1. HF-treated ZnO(10-10) (wurtzite, bare before treatment, 8.9 molecules adsorbed per nm²), lateral cell area of 1.34 nm²: r2SCAN+rVV10 (remark: a rebuilt layer, which a real surface needn't reach; from a provisional projection) bond-averaged F-Zn ICOHP for added F atoms with Zn coordination number 2 -1.63 eV, mean F-Zn bond order (ICOBI) for added F bonded to 2 Zn 0.18